DFT results

r2SCAN gives Nb3O7Cl (Pnma, no. 62) a number of electrons in occupied 4d states per Nb atom of 2.5, a barycentre of the filled part of the Nb 4d band referenced to the valence band edge E_v of -3.73 eV, a number of electrons in occupied 2p states per O atom of 4.8, a barycentre of the filled part of the O 2p band referenced to the valence band edge E_v of -2.57 eV, a number of electrons in occupied 3p states per Cl atom of 5.5 and a barycentre of the filled part of the Cl 3p band referenced to the valence band edge E_v of -0.90 eV.
r2SCAN gives Hf2NbAu (P4/mmm, no. 123) a number of electrons in occupied 5d states per Hf atom of 3.0, an occupied Hf 5d band center relative to the Fermi level of -1.89 eV, a number of electrons in occupied 4d states per Nb atom of 4.4, an occupied Nb 4d band center relative to the Fermi level of -1.41 eV, a number of electrons in occupied 5d states per Au atom of 9.5 and an occupied Au 5d band center relative to the Fermi level of -5.49 eV.
r²SCAN+rVV10 gives Rb3HIBr (C2/m, no. 12) a number of electrons in occupied 4p states per Br atom of 5.8 and a barycentre of the filled part of the Br 4p band referenced to the valence band edge E_v of -3.01 eV.
r2SCAN gives TiIn (P4/mmm, no. 123) a number of electrons in occupied 3d states per Ti atom of 2.9, an occupied Ti 3d band center relative to the Fermi level of -1.44 eV, a number of electrons in occupied 5s states per In atom of 1.1, an occupied In 5s band center relative to the Fermi level of -6.38 eV, a number of electrons in occupied 5p states per In atom of 2.5 and an occupied In 5p band center relative to the Fermi level of -3.22 eV.